Calculated properties

At the r2SCAN level, lithium peroxide [P-62m, No. 189] (at 300 K) shows a size of cubic forces relative to harmonic forces in per cent for classical thermal motion of 26, a four-phonon percentage of the total scattering rate of heat-carrying phonons of 12 and an off-diagonal contribution to lattice thermal conductivity in percent of 14.
According to r²SCAN+U, Fe3B7O14 [Cc] (at 300 K) has a size of cubic forces relative to harmonic forces in per cent for classical thermal motion of 11, a four-phonon percentage of the total scattering rate of heat-carrying phonons of 3 and an off-diagonal contribution to lattice thermal conductivity in percent of 5.